Computed values

As measured, InS (Pnnm) has a density of 5.18 g/cm³.
Q: What does r²SCAN give for orthorhombic indium monosulfide (InS) in Pnnm?
A: The ρ is 4.44 g/cm3.

Task: estimate the r²SCAN result for rhombohedral TbYSe2 in R-3m.
Answer: ρ 7.04 g/cm3, energy relative to competing phases 2 meV per atom and DOS at E_F 0.47 per eV per atom

Q: What does r²SCAN give for tetragonal PrTa2Si2C in P4/mmm?
A: The ρ is 9.11 g/cm3 and the DOS at E_F is 0.498 per eV per atom.

As measured, SiO2 (hexagonal) has a density of 2650 kg/m³ (298 K). As measured, SiO2 (phase not stated) has a cohesive energy of 433 kcal/mol.
Q: What does r²SCAN give for rhombohedral silica (SiO2) in R-3c?
A: The ρ is 3.17 g/cm3, the energy relative to competing phases is 113 meV per atom and the E_coh per atom is 6.36 eV/atom.

Q: What does optB86b-vdW give for TiHg2 in P-3m1?
A: The ρ is 12.72 g/cm3, the energy relative to competing phases is 172 meV per atom and the DOS at E_F is 1.01 per eV per atom.

Q: What does r²SCAN+U give for Na2Ni5O10 in C2/m?
A: The ρ is 4.32 g/cm3 and the energy relative to competing phases is 12 meV per atom.

Q: What does r²SCAN+rVV10 give for tetragonal NaInTe2 in I4/mcm?
A: The ρ is 5.29 g/cm3, the energy relative to competing phases is -20 meV per atom and the E_coh per atom is 2.93 eV/atom.

Task: estimate the r²SCAN result for YbBe8As2P4 in Immm.
Answer: ρ 3.98 g/cm3, energy relative to competing phases 49 meV per atom and E_coh per atom 3.87 eV/atom